First-principles data

the reaction RuO(dmbd)* → Ru(dmbd)* + O* on Ru(0001) (dmbd: 2,3-dimethylbutadiene) was studied in rev-vdW-DF2, where its ruthenium-oxygen distance in the activated complex (bond being broken) equals 2.54 angstrom, its rigid-slab imaginary frequency at the first-order saddle point, given as a positive number equals 25 cm⁻¹, its net QTAIM charge on the adsorbate in the transition state equals -0.61 e and its zero-point energy contribution to the forward activation barrier equals 0.00 eV.